Computed values

With TPSS, we obtain for magnesium bismuth nitride (Mg$_6$Bi$_2$N) (Fm$\bar{3}$m) a density of states N(E) averaged over approximately E$_F$ ± 0.4 eV of 0.348 states/eV per atom.

Calculations on Nb3W2Mo (P4/mmm) with BLYP yield a density of states N(E) averaged over approximately E$_F$ ± 0.4 eV of 0.692 states/eV per atom.

With LDA, we obtain for Ca5Y3S8 (R-3m) a density of states N(E) averaged over approximately E$_F$ ± 0.4 eV of 0.269 states/eV per atom.

Calculations on Cd substituting for Ga (Cd$_{Ga}$) (5-fold site) in intermetallic Ca$_2$AgCu$_4$Ga$_3$ (C222) (substituted fraction x = 1/9) with TM yield a density of states N(E) averaged over approximately E$_F$ ± 0.4 eV of 0.446 states/eV per atom.

With r2SCAN, we obtain for Br substituting for Se (site 1 of 2) in Pd3AgSe6 (R3) (1 in 24) (remark: doubtful) a density of states N(E) averaged over approximately E$_F$ ± 0.4 eV of 0.438 states/eV per atom.

With PBEsol, we obtain for Fe substituting for Rh (Fe$_{Rh}$) in intermetallic NbRhCo$_2$ (P4/mmm) (substituted fraction x = 1/8) (remark: doubtful: the cells may differ in a second way, such as a distortion that only some of them made, so their differences needn't come from the stated change) a density of states N(E) averaged over approximately E$_F$ ± 0.4 eV of 0.953 states/eV per atom.

Calculations on MoWSi2Ge2 (Cmmm) with PBEsol yield a density of states N(E) averaged over approximately E$_F$ ± 0.4 eV of 0.190 states/eV per atom and a formation energy referenced to the Cmmm phases of MoSiGe and WSiGe of 1.160 meV/atom.

Calculations on P substituting for N (P$_{N}$) in MAX-phase InZr$_2$N (P doping level: 12.5%) with r2SCAN yield a density of states N(E) averaged over approximately E$_F$ ± 0.4 eV of 0.398 states/eV per atom.

Calculations on Pd substituting for Cu (Pd$_{Cu}$) (5-fold site) in lanthanum copper tin antimonide (LaCu$_2$SnSb) (Cmme) (substituted fraction x = 1/12) with r2SCAN+SOC yield a density of states N(E) averaged over approximately E$_F$ ± 0.4 eV of 0.216 states/eV per atom.

Calculations on a neutral Ir vacancy (8-fold site) in Ir3InAl2 (P4/mmm) (24-atom cell) with PBEsol yield a density of states N(E) averaged over approximately E$_F$ ± 0.4 eV of 0.282 states/eV per atom.

With GAM, we obtain for barium calcium tantalum oxide (BaCaTa$_2$O$_6$) (P4/mmm) a density of states N(E) averaged over approximately E$_F$ ± 0.4 eV of 0.270 states/eV per atom.

With PBEsol, we obtain for neutral Ta on the Pt site (Ta$_{Pt}$) in intermetallic TaFePt$_2$ (I4/mmm) (36-atom supercell) a density of states N(E) averaged over approximately E$_F$ ± 0.4 eV of 0.685 states/eV per atom, a DOS spin polarization near E$_F$ of -31.66 %, a net spin magnetization integrated over the cell of 17.25 μ_B and a largest local magnetic moment (spin contribution) of 2.268 μ_B.

With PBEsol, we obtain for Zr$_6$N$_6$Te$_2$S (P$\bar{3}$1m) a density of states N(E) averaged over approximately E$_F$ ± 0.4 eV of 0.081 states/eV per atom, an isotropic shear modulus μ (Hill approximation) of 75.27 GPa, a Young's modulus E in the Hill approximation of 193.7 GPa, a highest phonon frequency at q = 0 for the cell used in the calculation of 641.9 cm-1, a Poisson's ratio (Hill) of 0.286 and a polycrystalline longitudinal sound velocity of 6.234 km s⁻¹.

Calculations on Mn substituting for Ni (next to 4 Fe and 8 Ni) in FePtPdNi5 (P4/mmm) (1 in 20) with PBEsol yield a density of states N(E) averaged over approximately E$_F$ ± 0.4 eV of 1.173 states/eV per atom, a DOS spin polarization near E$_F$ of -36.23 %, a net spin magnetization integrated over the cell of 28.22 μ_B and a largest local magnetic moment (spin contribution) of 3.121 μ_B.

With r2SCAN+D3(BJ), we obtain for a neutral Te vacancy (site 1 of 6) in WMo3S2Te6 (Pm) (24-atom cell) a density of states N(E) averaged over approximately E$_F$ ± 0.4 eV of 0.371 states/eV per atom.

Calculations on scandium titanium arsenide (ScTi$_3$As$_2$) (I4mm) with OFR2 yield a density of states N(E) averaged over approximately E$_F$ ± 0.4 eV of 0.833 states/eV per atom.